LaHf5N4 (C2/m) was studied in PET-OMat-S (machine-learned potential) (remark: without LO-TO splitting), where its highest zone-center phonon equals 575 cm-1.

HfMo3C2N2 (R-3m) was studied in r²SCAN (remark: without LO-TO splitting), where its highest zone-center phonon equals 683 cm-1.